{"compound": "Zr2CuN", "space_group": "No. 166", "method": "DFT (PBEsol)", "resistivity times mean free path, ρλ (mean over directions) [10⁻¹⁶ Ω m²]": 18.50, "resistivity times mean free path, ρλ (in the basal plane) [10⁻¹⁶ Ω m²]": 17.38, "resistivity times mean free path, ρλ (along c) [10⁻¹⁶ Ω m²]": 21.25, "Poisson's ratio (Hill average)": 0.266, "longitudinal speed of sound in a polycrystal [km/s]": 6.145, "transverse speed of sound in a polycrystal [km/s]": 3.469}
{"compound": "LiY2Mg", "space_group": "No. 99", "method": "DFT (PBEsol)", "resistivity times mean free path, ρλ (mean over directions) [10⁻¹⁶ Ω m²]": 13.83, "resistivity times mean free path, ρλ (in the basal plane) [10⁻¹⁶ Ω m²]": 12.05, "resistivity times mean free path, ρλ (along c) [10⁻¹⁶ Ω m²]": 19.62, "Poisson's ratio (Hill average)": 0.284, "longitudinal speed of sound in a polycrystal [km/s]": 4.162, "transverse speed of sound in a polycrystal [km/s]": 2.287}
{"compound": "V2CGa", "space_group": "No. 166", "method": "DFT (PBEsol)", "resistivity times mean free path, ρλ (mean over directions) [10⁻¹⁶ Ω m²]": 11.76, "resistivity times mean free path, ρλ (in the basal plane) [10⁻¹⁶ Ω m²]": 11.86, "resistivity times mean free path, ρλ (along c) [10⁻¹⁶ Ω m²]": 11.55, "Poisson's ratio (Hill average)": 0.273, "longitudinal speed of sound in a polycrystal [km/s]": 6.928, "transverse speed of sound in a polycrystal [km/s]": 3.871}
{"compound": "GaAgZr", "space_group": "No. 187", "method": "DFT (PBEsol)", "resistivity times mean free path, ρλ (mean over directions) [10⁻¹⁶ Ω m²]": 12.35, "resistivity times mean free path, ρλ (in the basal plane) [10⁻¹⁶ Ω m²]": 21.87, "resistivity times mean free path, ρλ (along c) [10⁻¹⁶ Ω m²]": 6.600, "Poisson's ratio (Hill average)": 0.285, "longitudinal speed of sound in a polycrystal [km/s]": 4.978, "transverse speed of sound in a polycrystal [km/s]": 2.731}
{"compound": "Pt2RhSc", "space_group": "No. 123", "method": "DFT (PBEsol)", "resistivity times mean free path, ρλ (mean over directions) [10⁻¹⁶ Ω m²]": 7.764, "resistivity times mean free path, ρλ (in the basal plane) [10⁻¹⁶ Ω m²]": 7.887, "resistivity times mean free path, ρλ (along c) [10⁻¹⁶ Ω m²]": 7.529, "Poisson's ratio (Hill average)": 0.277, "longitudinal speed of sound in a polycrystal [km/s]": 5.070, "transverse speed of sound in a polycrystal [km/s]": 2.817}
{"compound": "PtMoHf2", "space_group": "No. 123", "method": "DFT (PBEsol)", "resistivity times mean free path, ρλ (mean over directions) [10⁻¹⁶ Ω m²]": 11.53, "resistivity times mean free path, ρλ (in the basal plane) [10⁻¹⁶ Ω m²]": 10.03, "resistivity times mean free path, ρλ (along c) [10⁻¹⁶ Ω m²]": 16.45, "Poisson's ratio (Hill average)": 0.332, "longitudinal speed of sound in a polycrystal [km/s]": 4.313, "transverse speed of sound in a polycrystal [km/s]": 2.163}
{"compound": "LaHfRh2", "space_group": "P4/mmm", "method": "SG4", "resistivity times mean free path, ρλ (mean over directions) [10⁻¹⁶ Ω m²]": 10.38, "resistivity times mean free path, ρλ (in the basal plane) [10⁻¹⁶ Ω m²]": 10.45, "resistivity times mean free path, ρλ (along c) [10⁻¹⁶ Ω m²]": 10.23, "Poisson's ratio (Hill average)": 0.381, "longitudinal speed of sound in a polycrystal [km/s]": 3.970, "transverse speed of sound in a polycrystal [km/s]": 1.741}
{"compound": "NiCaSi2", "space_group": "No. 160", "method": "DFT (PBEsol)", "resistivity times mean free path, ρλ (mean over directions) [10⁻¹⁶ Ω m²]": 19.00, "resistivity times mean free path, ρλ (in the basal plane) [10⁻¹⁶ Ω m²]": 15.58, "resistivity times mean free path, ρλ (along c) [10⁻¹⁶ Ω m²]": 33.94, "Poisson's ratio (Hill average)": 0.273, "longitudinal speed of sound in a polycrystal [km/s]": 6.443, "transverse speed of sound in a polycrystal [km/s]": 3.603}
{"compound": "CuAgAuPd", "space_group": "No. 99", "method": "DFT (PBEsol)", "resistivity times mean free path, ρλ (mean over directions) [10⁻¹⁶ Ω m²]": 10.16, "resistivity times mean free path, ρλ (in the basal plane) [10⁻¹⁶ Ω m²]": 9.736, "resistivity times mean free path, ρλ (along c) [10⁻¹⁶ Ω m²]": 11.14, "Poisson's ratio (Hill average)": 0.379, "longitudinal speed of sound in a polycrystal [km/s]": 4.077, "transverse speed of sound in a polycrystal [km/s]": 1.797}
{"compound": "GaZr2N", "space_group": "No. 160", "method": "DFT (PBEsol)", "resistivity times mean free path, ρλ (mean over directions) [10⁻¹⁶ Ω m²]": 16.61, "resistivity times mean free path, ρλ (in the basal plane) [10⁻¹⁶ Ω m²]": 14.61, "resistivity times mean free path, ρλ (along c) [10⁻¹⁶ Ω m²]": 22.89, "Poisson's ratio (Hill average)": 0.243, "longitudinal speed of sound in a polycrystal [km/s]": 6.338, "transverse speed of sound in a polycrystal [km/s]": 3.694}
{"compound": "NbPt2", "space_group": "I4/mmm", "method": "DFT (PBEsol)", "resistivity times mean free path, ρλ (mean over directions) [10⁻¹⁶ Ω m²]": 13.07, "resistivity times mean free path, ρλ (in the basal plane) [10⁻¹⁶ Ω m²]": 14.13, "resistivity times mean free path, ρλ (along c) [10⁻¹⁶ Ω m²]": 11.37, "Poisson's ratio (Hill average)": 0.377}
{"compound": "ZnAuZr", "space_group": "No. 107", "method": "r2SCAN meta-GGA", "resistivity times mean free path, ρλ (mean over directions) [10⁻¹⁶ Ω m²]": 9.534, "resistivity times mean free path, ρλ (in the basal plane) [10⁻¹⁶ Ω m²]": 8.748, "resistivity times mean free path, ρλ (along c) [10⁻¹⁶ Ω m²]": 11.62, "Poisson's ratio (Hill average)": 0.377}
{"compound": "Hf3Cu", "space_group": "P4/mmm", "method": "DFT (PBEsol)", "resistivity times mean free path, ρλ (mean over directions) [10⁻¹⁶ Ω m²]": 15.35, "resistivity times mean free path, ρλ (in the basal plane) [10⁻¹⁶ Ω m²]": 13.46, "resistivity times mean free path, ρλ (along c) [10⁻¹⁶ Ω m²]": 21.34, "Poisson's ratio (Hill average)": 0.310, "longitudinal speed of sound in a polycrystal [km/s]": 3.855, "transverse speed of sound in a polycrystal [km/s]": 2.021}
{"compound": "Rh3Cu", "space_group": "No. 139", "method": "DFT (PBEsol)", "resistivity times mean free path, ρλ (mean over directions) [10⁻¹⁶ Ω m²]": 6.193, "resistivity times mean free path, ρλ (in the basal plane) [10⁻¹⁶ Ω m²]": 5.143, "resistivity times mean free path, ρλ (along c) [10⁻¹⁶ Ω m²]": 10.46, "Poisson's ratio (Hill average)": 0.301, "longitudinal speed of sound in a polycrystal [km/s]": 5.956, "transverse speed of sound in a polycrystal [km/s]": 3.175}
{"compound": "CuTiZr2", "space_group": "No. 123", "method": "DFT (PBEsol)", "resistivity times mean free path, ρλ (mean over directions) [10⁻¹⁶ Ω m²]": 13.61, "resistivity times mean free path, ρλ (in the basal plane) [10⁻¹⁶ Ω m²]": 11.35, "resistivity times mean free path, ρλ (along c) [10⁻¹⁶ Ω m²]": 22.67, "Poisson's ratio (Hill average)": 0.324, "longitudinal speed of sound in a polycrystal [km/s]": 5.164, "transverse speed of sound in a polycrystal [km/s]": 2.634}
{"compound": "Pd2YMg", "space_group": "No. 123", "method": "DFT (PBEsol)", "resistivity times mean free path, ρλ (mean over directions) [10⁻¹⁶ Ω m²]": 12.24, "resistivity times mean free path, ρλ (in the basal plane) [10⁻¹⁶ Ω m²]": 13.79, "resistivity times mean free path, ρλ (along c) [10⁻¹⁶ Ω m²]": 10.00, "Poisson's ratio (Hill average)": 0.346, "longitudinal speed of sound in a polycrystal [km/s]": 4.431, "transverse speed of sound in a polycrystal [km/s]": 2.150}
{"compound": "Cu2AgTa", "space_group": "No. 123", "method": "DFT (PBEsol)", "resistivity times mean free path, ρλ (mean over directions) [10⁻¹⁶ Ω m²]": 8.307, "resistivity times mean free path, ρλ (in the basal plane) [10⁻¹⁶ Ω m²]": 7.285, "resistivity times mean free path, ρλ (along c) [10⁻¹⁶ Ω m²]": 11.54, "Poisson's ratio (Hill average)": 0.369, "longitudinal speed of sound in a polycrystal [km/s]": 4.315, "transverse speed of sound in a polycrystal [km/s]": 1.967}
{"compound": "AlAgZr", "space_group": "No. 187", "method": "DFT (PBEsol)", "resistivity times mean free path, ρλ (mean over directions) [10⁻¹⁶ Ω m²]": 14.26, "resistivity times mean free path, ρλ (in the basal plane) [10⁻¹⁶ Ω m²]": 19.53, "resistivity times mean free path, ρλ (along c) [10⁻¹⁶ Ω m²]": 9.265, "Poisson's ratio (Hill average)": 0.280, "longitudinal speed of sound in a polycrystal [km/s]": 5.386, "transverse speed of sound in a polycrystal [km/s]": 2.978}
{"compound": "MoWNb2", "space_group": "No. 123", "method": "DFT (PBEsol)", "resistivity times mean free path, ρλ (mean over directions) [10⁻¹⁶ Ω m²]": 6.735, "resistivity times mean free path, ρλ (in the basal plane) [10⁻¹⁶ Ω m²]": 6.667, "resistivity times mean free path, ρλ (along c) [10⁻¹⁶ Ω m²]": 6.874, "Poisson's ratio (Hill average)": 0.340, "longitudinal speed of sound in a polycrystal [km/s]": 5.497, "transverse speed of sound in a polycrystal [km/s]": 2.704}
{"compound": "AlCu2Ni", "space_group": "No. 123", "method": "DFT (PBEsol)", "resistivity times mean free path, ρλ (mean over directions) [10⁻¹⁶ Ω m²]": 7.596, "resistivity times mean free path, ρλ (in the basal plane) [10⁻¹⁶ Ω m²]": 7.273, "resistivity times mean free path, ρλ (along c) [10⁻¹⁶ Ω m²]": 8.339, "Poisson's ratio (Hill average)": 0.328}
{"compound": "ZnV2N", "space_group": "No. 166", "method": "DFT (PBEsol)", "resistivity times mean free path, ρλ (mean over directions) [10⁻¹⁶ Ω m²]": 11.42, "resistivity times mean free path, ρλ (in the basal plane) [10⁻¹⁶ Ω m²]": 13.06, "resistivity times mean free path, ρλ (along c) [10⁻¹⁶ Ω m²]": 9.128, "Poisson's ratio (Hill average)": 0.246, "longitudinal speed of sound in a polycrystal [km/s]": 7.086, "transverse speed of sound in a polycrystal [km/s]": 4.114}
{"compound": "ZnAuPt", "space_group": "No. 107", "method": "DFT (PBEsol)", "resistivity times mean free path, ρλ (mean over directions) [10⁻¹⁶ Ω m²]": 10.17, "resistivity times mean free path, ρλ (in the basal plane) [10⁻¹⁶ Ω m²]": 10.21, "resistivity times mean free path, ρλ (along c) [10⁻¹⁶ Ω m²]": 10.10, "Poisson's ratio (Hill average)": 0.384, "longitudinal speed of sound in a polycrystal [km/s]": 3.840, "transverse speed of sound in a polycrystal [km/s]": 1.664}
{"compound": "ZnNiRhLa", "space_group": "No. 160", "method": "DFT (PBEsol)", "resistivity times mean free path, ρλ (mean over directions) [10⁻¹⁶ Ω m²]": 12.89, "resistivity times mean free path, ρλ (in the basal plane) [10⁻¹⁶ Ω m²]": 10.93, "resistivity times mean free path, ρλ (along c) [10⁻¹⁶ Ω m²]": 20.10, "Poisson's ratio (Hill average)": 0.309, "longitudinal speed of sound in a polycrystal [km/s]": 3.747, "transverse speed of sound in a polycrystal [km/s]": 1.968}
{"compound": "AuSiP2", "space_group": "No. 115", "method": "DFT (PBEsol)", "resistivity times mean free path, ρλ (mean over directions) [10⁻¹⁶ Ω m²]": 20.42, "resistivity times mean free path, ρλ (in the basal plane) [10⁻¹⁶ Ω m²]": 17.45, "resistivity times mean free path, ρλ (along c) [10⁻¹⁶ Ω m²]": 30.93, "Poisson's ratio (Hill average)": 0.345, "longitudinal speed of sound in a polycrystal [km/s]": 4.934, "transverse speed of sound in a polycrystal [km/s]": 2.402}